DFT results

1. Eu4AsSe3 in I4/mmm, no. 139: r2SCAN+rVV10 cell volume per atom 27.9 Å3/atom